Q: What does r²SCAN give for LaSbO$_{2}$Se (I4mm)?
A: The max. k_t² is 16.9 %, the largest e$_{33}$ over all crystal orientations is 2.83 C/m2 and the d$_{h}$ is 9.7 pC/N.

Q: What does r²SCAN give for Ca$_{2}$SrPN (Cc)?
A: The max. k_t² is 12.2 %, the largest longitudinal piezoelectric strain constant d$_{33}$* is 22.8 pC/N, the largest e$_{33}$ over all crystal orientations is 1.86 C/m2, the maximum longitudinal piezoelectric voltage coefficient is 73.1 mV m/N, the d$_{h}$ is 14.2 pC/N and the highest shear piezoelectric constant d of any crystal cut is 26.4 pC/N.

Task: estimate the r²SCAN+rVV10 result for AlLiI$_{4}$ (Pmn2$_{1}$).
Answer: max. k_t² 1.9 %, largest longitudinal piezoelectric strain constant d$_{33}$* 10.9 pC/N, highest effective piezoelectric constant e$_{33}$ along any direction 0.17 C/m2, maximum piezoelectric voltage constant g$_{33}$ 154.0 mV m/N, d$_{h}$ 4.5 pC/N and highest shear piezoelectric constant d of any crystal cut 25.6 pC/N

Task: estimate the r²SCAN result for MgCa$_{2}$N$_{2}$ (Cmc2$_{1}$).
Answer: max. k_t² 2.0 %, largest longitudinal piezoelectric strain constant d$_{33}$* 6.7 pC/N, largest e$_{33}$ over all crystal orientations 0.63 C/m2, maximum longitudinal piezoelectric voltage coefficient 46.3 mV m/N, d$_{h}$ 2.1 pC/N and highest shear piezoelectric constant d of any crystal cut 7.5 pC/N

Q: What does r²SCAN give for SrZnOSe (P63mc)?
A: The max. k_t² is 1.8 %, the largest longitudinal piezoelectric strain constant d$_{33}$* is 5.7 pC/N, the largest e$_{33}$ over all crystal orientations is 0.42 C/m2, the maximum longitudinal piezoelectric voltage coefficient is 65.3 mV m/N, the d$_{h}$ is 1.6 pC/N and the highest shear piezoelectric constant d of any crystal cut is 13.0 pC/N.

Task: estimate the r²SCAN result for CdCa$_{2}$P$_{2}$ (Cmc2$_{1}$).
Answer: max. k_t² 4.3 %, largest longitudinal piezoelectric strain constant d$_{33}$* 15.8 pC/N, largest e$_{33}$ over all crystal orientations 0.66 C/m2, maximum longitudinal piezoelectric voltage coefficient 96.9 mV m/N, d$_{h}$ 5.5 pC/N and highest shear piezoelectric constant d of any crystal cut 21.5 pC/N